## CaRuRhC2 [#119]
DFT (r2SCAN) results
average Bader charge of Ca: 1.45 e
average Bader charge of Ru: 0.32 e
average Bader charge of Rh: 0.08 e
average Bader charge of C: -0.93 e

## ZrRh [Cmcm]
DFT (r2SCAN) results
average Bader charge of Zr: 1.58 e
average Bader charge of Rh: -1.58 e

## KS2O3 [#9]
DFT (r2SCAN) results
average Bader charge of K: 0.90 e
average Bader charge of S: 1.64 e
average Bader charge of O: -1.39 e

## Y8AsTe4Se3 [#166]
r2SCAN+rVV10 results
average Bader charge of Y: 1.66 e
average Bader charge of As: -2.16 e
average Bader charge of Te: -1.47 e
average Bader charge of Se: -1.75 e

## La3Au2Zn [Cmmm]
DFT (r2SCAN) results
average Bader charge of La: 1.39 e
average Bader charge of Au: -1.60 e
average Bader charge of Zn: -0.98 e

## BaGa4 [#139]
DFT (r2SCAN) results
average Bader charge of Ba: 1.22 e
average Bader charge of Ga: -0.30 e

## Ag2Ge3Te4 [C2/m]
r2SCAN+rVV10 results
average Bader charge of Ag: 0.14 e
average Bader charge of Ge: 0.46 e
average Bader charge of Te: -0.42 e

## ordered Mg2Ge0.5Si0.5 [#123]
DFT (r2SCAN) results
average Bader charge of Mg: 1.55 e
average Bader charge of Ge: -3.08 e
average Bader charge of Si: -3.13 e

## Zr2Ti4Co3C3 [#15]
DFT (r2SCAN) results
average Bader charge of Zr: 1.70 e
average Bader charge of Ti: 1.48 e
average Bader charge of Co: -1.08 e
average Bader charge of C: -2.03 e

## L12 YIn3
DFT (r2SCAN) results
average Bader charge of Y: 1.46 e
average Bader charge of In: -0.49 e

## La3NbO7 [#20]
DFT (r2SCAN) results
average Bader charge of La: 2.15 e
average Bader charge of Nb: 2.88 e
average Bader charge of O: -1.33 e

## Cs2CeCl8 [C2/m]
r2SCAN+rVV10 results
average Bader charge of Cs: 0.89 e
average Bader charge of Ce: 2.20 e
average Bader charge of Cl: -0.50 e

## BaIrSb2 [#166]
r2SCAN+rVV10 results
average Bader charge of Ba: 1.21 e
average Bader charge of Ir: -1.02 e
average Bader charge of Sb: -0.09 e

## TbIrSi3 [#107]
DFT (r2SCAN) results
average Bader charge of Tb: 1.67 e
average Bader charge of Ir: -2.67 e
average Bader charge of Si: 0.33 e

## InRuI6 [#5]
r2SCAN+rVV10 results
average Bader charge of In: 1.17 e
average Bader charge of Ru: 0.54 e
average Bader charge of I: -0.29 e

## CaLaFeO4 [#107]
r2SCAN+U results
average Bader charge of Ca: 1.59 e
average Bader charge of La: 2.12 e
average Bader charge of Fe: 1.87 e
average Bader charge of O: -1.39 e

## Y3Ga3V2O12 [#15]
r2SCAN+U results
average Bader charge of Y: 2.28 e
average Bader charge of Ga: 1.90 e
average Bader charge of V: 1.98 e
average Bader charge of O: -1.37 e

## BaSiAs3 [P1]
r2SCAN+rVV10 results
average Bader charge of Ba: 1.41 e
average Bader charge of Si: 1.18 e
average Bader charge of As: -0.86 e

## Sc4NiPt2Zn [#166]
DFT (r2SCAN) results
average Bader charge of Sc: 1.60 e
average Bader charge of Ni: -1.13 e
average Bader charge of Pt: -2.26 e
average Bader charge of Zn: -0.74 e

## Ca2NiGa7 [#115]
DFT (r2SCAN) results
average Bader charge of Ca: 1.39 e
average Bader charge of Ni: -0.46 e
average Bader charge of Ga: -0.33 e

## Y4Se3 [#166]
r2SCAN+rVV10 results
average Bader charge of Y: 1.27 e
average Bader charge of Se: -1.70 e

## TlCeAlS4 [#11]
r2SCAN+rVV10 results
average Bader charge of Tl: 0.70 e
average Bader charge of Ce: 1.98 e
average Bader charge of Al: 2.34 e
average Bader charge of S: -1.26 e

## Y6As2Te3S [#12]
r2SCAN+rVV10 results
average Bader charge of Y: 1.70 e
average Bader charge of As: -2.03 e
average Bader charge of Te: -1.44 e
average Bader charge of S: -1.83 e

## Sr2SnSi2 [#65]
DFT (r2SCAN) results
average Bader charge of Sr: 1.33 e
average Bader charge of Sn: -0.90 e
average Bader charge of Si: -0.88 e

## Ba2Pt4In3 [#64]
DFT (r2SCAN) results
average Bader charge of Ba: 1.24 e
average Bader charge of Pt: -1.03 e
average Bader charge of In: 0.55 e

## EuCl2·2H2O [#15]
r2SCAN+rVV10 results
average Bader charge of Eu: 1.64 e
average Bader charge of O: -1.26 e
average Bader charge of H: 0.61 e
average Bader charge of Cl: -0.78 e

## RbV5Te8 [#12]
r2SCAN+rVV10 results
average Bader charge of Rb: 0.80 e
average Bader charge of V: 1.15 e
average Bader charge of Te: -0.82 e

## Co2Pd6Cu [#69]
DFT (r2SCAN) results
average Bader charge of Co: 0.54 e
average Bader charge of Pd: -0.22 e
average Bader charge of Cu: 0.24 e

## Lu2Mo3Si4 [Pnma]
DFT (r2SCAN) results
average Bader charge of Lu: 1.53 e
average Bader charge of Mo: 0.16 e
average Bader charge of Si: -0.89 e

## Bi2AmO4I [#123]
DFT (r2SCAN) results
average Bader charge of Bi: 1.83 e
average Bader charge of Am: 2.12 e
average Bader charge of O: -1.28 e
average Bader charge of I: -0.65 e

## KTlPuBr6 [#163]
r2SCAN+U results
average Bader charge of K: 0.86 e
average Bader charge of Tl: 0.75 e
average Bader charge of Pu: 2.11 e
average Bader charge of Br: -0.62 e

## SrRhCu [#12]
DFT (r2SCAN) results
average Bader charge of Sr: 1.32 e
average Bader charge of Rh: -1.01 e
average Bader charge of Cu: -0.31 e